Computed values

Within r2SCAN meta-GGA, Sc5MgB4N4 (space group R-3m) is found to have a ΔHf of -1.41 eV atom⁻¹.
ErCl3 (space group C2/m) was studied in r²SCAN+rVV10, where its ΔHf equals -2.69 eV atom⁻¹. As measured, it has a formation enthalpy of -229.1 kcal/mol (298 K).
Within HSE06+D3, ZnBr₂ (space group Ibam) is found to have a ΔHf of -0.96 eV atom⁻¹. Measurements on ZnBr2 (I41/acd) find a formation enthalpy of -328 kJ/mol (298 K).
Within HSE06 hybrid DFT, GaIrTeO6 (space group P42nm) is found to have a ΔHf of -1.16 eV atom⁻¹.
Within r2SCAN meta-GGA, MgHf₃CN₃ (space group Pm-3m) is found to have a ΔHf of -1.65 eV atom⁻¹.
TaMoO₄ (space group P2/c) was studied in r²SCAN+U, where its ΔHf equals -2.73 eV atom⁻¹.
Within r2SCAN meta-GGA, PbBi (space group P6₃/mmc) is found to have a ΔHf of 0.08 eV atom⁻¹.
InAlO₃ (space group P6₃/mmc) was studied in r2SCAN meta-GGA, where its ΔHf equals -2.55 eV atom⁻¹.